{"formula": "Co₂PdNi₂", "sg": "No. 139", "xc": "EAM (force field)", "B_0 [GPa]": 173}
{"formula": "Cu₈As", "sg": "No. 139", "xc": "MACE-MPA-0 (machine-learned potential)", "B_0 [GPa]": 124}
{"formula": "HfVO₄", "sg": "No. 12", "xc": "PBEsol", "B_0 [GPa]": 152}
{"formula": "V₄Pt₅Au", "sg": "No. 123", "xc": "PBEsol", "B_0 [GPa]": 253}
{"formula": "Y₂Co₂Ga", "sg": "No. 127", "xc": "r²SCAN", "remark": "doubtful: it relaxed to a cell whose proportions differ from the given one's by over 8%", "B_0 [GPa]": 71}
{"formula": "antifluorite K₂Po", "xc": "PET-MAD-S 1.6 (machine-learned potential)", "B_0 [GPa]": 12}
{"formula": "CsFeGaF6", "sg": "P312", "xc": "PET-OMat-S (machine-learned potential)", "B_0 [GPa]": 32}
{"formula": "Ag2HgGeS2Te2", "sg": "C2", "xc": "MACE-MPA-0 (machine-learned potential)", "B_0 [GPa]": 37}